r2SCAN+rVV10 predicts that an F atom (bonded to Si; one of 3 alike) of intact adsorbed SiF4 on fluorinated (-111) surface of monoclinic HfO2 with 18.3 F atoms per nm² (coverage 0.76 per nm²) (remark: the surface is metastable, as it has a lower form) has a r(F-Si) of 1.55 Å and a vertical distance above the highest heavy atom of the adsorbate-free surface of 2.2 Å.